DFT results

the transition state of the gas-phase ligand exchange InF3 + SiCl4 → InClF2 + SiCl3F, singlet path / ωB97X-D3(BJ) / forming Si–F bond length: 2.26 Å / Mayer bond order of the forming Si-F bond: 0.27
exchange reaction SiF4(g) + AlI3(g) → SiF3I(g) + AlFI2(g) / ωB97X-D3(BJ) / Si–F bond distance (reacting bond, first reactant): 1.57 Å / Mayer's bond order for the reacting silicon-fluorine bond in the first-listed reactant: 1.20 / Si Hirshfeld charge (first reactant): 0.69 e / internuclear distance of the reacting Al–I bond in the second reactant: 2.43 Å / Mayer bond order (MBO) of the reactive Al–I bond in the second reactant: 1.29 / charge on the aluminum centre in the second reactant by Hirshfeld partitioning: 0.35 e